Crystal; Case; Method; Remark; Isotropic hyperfine parameter a(⁶⁹Ga) [MHz]; b(⁶⁹Ga) (axial hf term, A∥ = a + 2b) [MHz]
wurtzite GaN; defect pair of a Ge dopant on a Ga site and interstitial F, charge +1, spin 1/2, about C1 symmetry, nucleus: Ga with 4 N at 1.89 to 1.95 Å, 1.89 Å from the atom with the most spin; HSE06; "this charge is never the stable one; the isotropic part lacks core polarization"; -106; 2.13